{"formula": "aqueous-phase scission of the gallium–phosphorus bond in GaCl2(H2O)-PH2 (a molecular model for GaP) by HF", "case": "3 added explicit waters, c(etchant) = 1 mol/L, via initial addition of the new group to the metal", "xc": "ωB97M-V/SMD//B3LYP-D4", "remark": "this method missed its lab check; includes the metal's uptake of water; the metal may hold too few waters", "electronic energy of the post-reactive complex measured from the reactants at infinite separation [kJ/mol]": -65.1}
{"formula": "aqueous-phase scission of the boron–nitrogen bond in B(OH)2-NHSiH3 (a molecular model for SiBN) by the HF2⁻ ion", "case": "3 additional explicit water molecules, 1 M etchant, associative mechanism", "xc": "ωB97M-V/SMD//B3LYP-D4", "remark": "this method missed its lab check", "electronic energy of the post-reactive complex measured from the reactants at infinite separation [kJ/mol]": -50.7}